{"formula": "RbLuF₄", "sg": "R3̄m, No. 166", "xc": "PET-MAD-S 1.6 (machine-learned potential)", "C44 [GPa]": 30.13, "ν_VRH": 0.299, "v_L (polycrystal) [km/s]": 4.100, "speed of sound (shear waves, polycrystal) [km/s]": 2.197, "elastic-constant Debye temperature T_D [K]": 288.0}